{"formula": "(100)-oriented orthorhombic Ga3Al2P5 surface", "sg": "Imm2, orthorhombic", "case": "film thickness 7.7 Å", "xc": "TPSS", "calculated direct band gap [eV]": 1.432}
{"formula": "triclinic Te2As2S", "sg": "P-1, triclinic", "case": "freestanding sheet, 1L", "xc": "HSE06+D3(BJ)", "calculated direct band gap [eV]": 0.961}